formula & symmetry & system & method & remark & result \\
\hline
A-lanthanum oxide & - & substitutional C on the O site (C_O), total magnetization (μB): 1 for q = +3, 2 for q = +2, metastable minimum for q = +3 & DD-r2SCAN & one charge is never the lowest (negative U); such values missed their lab check & relaxation energy (charge +3, from the geometry of charge +2) 1.25 eV; Huang Rhys factor (charge +3, from the geometry of charge +2) 37; effective phonon energy (charge +3, along the +3/+2 configuration coordinate) 29 meV; relaxation energy (charge +2, from the geometry of charge +3) 1.23 eV; Huang Rhys factor (charge +2, from the geometry of charge +3) 39; effective phonon energy (charge +2, along the +3/+2 configuration coordinate) 27 meV \\
copper (Cu) & Fm-3m & substitutional-interstitial V-O pair (V on the Cu site), 108-site supercell, pair separation 1.80 Å, 4 common host neighbors, O coordinated by 5 Cu & r²SCAN & - & magnetic moment of V 1.66 μB; magnetic moment of O 0.05 μB \\
monolayer SnTe (SnS type) & - & under +2% uniaxial strain along the zigzag direction, armchair lattice constant fixed, relaxed from a polar initial structure & PBEsol & not checked against measurements; it has no polar well & calculated band gap 0.46 eV \\
Co at the Mo(110)/Si-terminated 3C-SiC(111) coincidence interface & - & 1 solute per 0.84 nm², 6:5 surface unit cell match, twist angle 19.5°, SiC strain 2.3% and 0.2% & PBEsol & the same calculation in r2SCAN missed its lab check; an idealized interface, with no sites tried inside the SiC; includes a transfer of charge that parted faces wouldn't have & Rice-Wang change in the work of separation per solute atom (negative if embrittling) (solute on the SiC fracture surface) 0.19 eV \\
the reaction Rh(MeCp)(chd)* → Rh(chd)* + (MeCp)* on Rh(111) precovered with 1.3 (MeCp) per nm² & - & 1.57 nm² cell, chd: 1,3-cyclohexadiene & rev-vdW-DF2 & this method missed its lab check on clean surfaces' barriers; any barrier to entering the layer is left out; the saddle is mainly another motion than the bond's breaking & energy of the transition state relative to the gas-phase reactant -0.42 eV \\
monoclinic zirconia & P21/c & N in an interstitial position (N_i), M_tot = 0 μ_B at q = -1, M_tot = 1 μ_B at q = -2 & r2SCAN + one-dimensional multiphonon theory with HSE06 coupling & a lower electronic state was found; one charge is never the lowest (negative U); one vibration describes it poorly; the host also self-traps holes; other routes probably dominate; such values missed their lab check badly, and real capture can be far faster & direct multiphonon capture cross-section at 300 K (hole capture at charge -2) 1.9e-18 cm² \\
HCOOH adsorbed on fluorinated bixbyite In2O3(111), with 3.4 bridging F per nm² & - & coverage 0.56 per nm², intact & RPBE-D3//r2SCAN+rVV10 & not checked against measurements; at best metastable, as a reacted form is lower in r2SCAN+rVV10; a bond of the surface opens & adsorption energy (negative if bound) -0.99 eV \\
diamond cubic Si & Fd-3m & Au on Si's site next to S on Si's site, net spin 1 μB at charge 0 and 0 μB at charge -1 & DD-r2SCAN & such values missed their lab check & emission width at 0 K (hole capture at charge -1) 0.11 eV \\
water attack on cluster-modeled WO3 (WO2(OH)-OWO2OH) with W-O bond rupture in aqueous solution & - & etchant at 1 mol/L, no additional explicit waters, hydrolysis path & ωB97M-V/C-PCM//B3LYP-D4 & this method missed its lab check; the change with temperature is unreliable; the metal has fewer neighbors than in many solids, so may react far more easily than its film; the metal may hold too few waters; ωB97M-V's barriers on metals are below measured ones; forms with a further bridge, which can be much lower, were left out & log10 of the Eyring rate per bond in s⁻¹ (80 °C, in pure water) 4.7; log10 of the Eyring rate per bond in s⁻¹ (160 °C, in pure water) 5.7 \\
reaction SiH2I2* → SiH2I* + I* on Si-terminated IrSi(011) (axes b < a < c) precovered with 5.1 F per nm² & - & supercell area of 1.57 nm² & optB88-vdW//rev-vdW-DF2 & the same calculation in rev-vdW-DF2 missed its lab check on clean surfaces' barriers; any barrier to entering the layer is left out & energy of the transition state relative to the gas-phase reactant -0.37 eV \\
the reaction C2H5* → CH3CH* + H* on Al-terminated NiAl(100) & - & - & rev-vdW-DF2 & this method missed its lab check & activation barrier from the adsorbed reactant 1.28 eV \\
polar Pca2₁ ZrO2 containing Ca on 6.25% of cation sites together with compensating O-site vacancies on 3.12% of O sites & - & (001) film with εxx = εyy = +2% in the film plane, one quasirandom Zr30Ca2O62 supercell, monodomain, index 1 for the long axis, index 3 for the polarization direction relative to fluorite & r2SCAN+rVV10 & not checked against measurements; the polar phase is strongly distorted & elastic constant C11 244 GPa; elastic constant C22 348 GPa; elastic constant C33 367 GPa; elastic constant C23 111 GPa; elastic constant C13 99 GPa; elastic constant C12 95 GPa \\
monoclinic hafnium oxide & - & Nb–H complex (Nb_Hf–H_i), most stable configuration of each charge state & HSE06 & the supercell may bias an open shell's anisotropy; not checked against measurements & slope of the formation energy with tensile biaxial strain in the (001) plane (charge +1, Fermi level at the valence band top) 2 meV/%; slope of the formation energy with tensile strain under uniaxial stress along [100] (charge +1, Fermi level at the valence band top) 20 meV/% \\
zinc-blende GaSb & F-43m & Pt on Ga's site & HSE06 & an unsure finite-size correction; spin-orbit coupling matters here, and is left out; less sure for a partly filled d or f shell; a charge may not be stable & transition level above valence band (-1/-2) 0.72 eV; transition level below conduction band (-1/-2) 0.16 eV \\
hafnium diboride (HfB2) & P6/mmm & fluorine trapped by the hafnium vacancy, F neighbouring 6 B and 2 Hf, vacancy creation included, F from HF precursor giving off H2, Hf removed to its elemental phase & RPBE on rescaled r2SCAN geometries & not checked against measurements & solution energy (without zero-point energy) 7.53 eV; solution energy (with zero-point energy from r2SCAN) 7.48 eV \\
molybdenum (Mo) & Im-3m & defect pair formed by two off-centre F-on-Mo substitutionals, 108-site supercell, 2.32 Å apart on lattice sites 2.73 Å apart, no shared host neighbours, each F beside 4 Mo & RPBE on rescaled r2SCAN geometries & the same calculation in r2SCAN missed its lab check on indium's pairs in Cu and Ag; may include binding to the vacancy beside F; the interaction reaches far, so further shells and periodic images may matter & binding energy (positive if they attract) 1.967 eV \\